When Li2Mg2NiMnMo2O8 (C222) is calculated with r2SCAN+U, the net magnetic moment μ is 0.00 μ_B/atom.

When La2AlO4 (P63/mmc) is calculated with r2SCAN, the net magnetic moment μ is 0.00 μ_B/atom.

We ran r2SCAN+rVV10 on Bi2CrSbS6 (P21/m) (remark: the magnetic order is undecided) and found that its net magnetic moment μ is 0.30 μ_B/atom.

We ran r2SCAN+U on CoWO3(BO3) (P1) (remark: the magnetic order is undecided) and found that its net magnetic moment μ is 0.00 μ_B/atom.

We ran r2SCAN on CsAgI2 (I4/mcm) and found that its net magnetic moment μ is 0.00 μ_B/atom.

When Pt2GaSe5F (P-1) is calculated with r2SCAN+rVV10, the net magnetic moment μ is 0.00 μ_B/atom.

We ran r2SCAN on CoP3 (Im-3) and found that its net magnetic moment μ is 0.00 μ_B/atom.

When Fe3Sb2 (P21/m) is calculated with r2SCAN+rVV10, the net magnetic moment μ is 1.55 μ_B/atom.

We ran r2SCAN+rVV10 on PtIn2Te5 (R-3m) and found that its net magnetic moment μ is 0.00 μ_B/atom.

When Fe3SnO5F3 (Pm) is calculated with r2SCAN+U, the net magnetic moment μ is 0.42 μ_B/atom.

We ran r2SCAN on pyrochlore Cd2Sb2O7 and found that its net magnetic moment μ is 0.00 μ_B/atom.

When Ga3AlO3 (C2/m) is calculated with r2SCAN, the net magnetic moment μ is 0.00 μ_B/atom.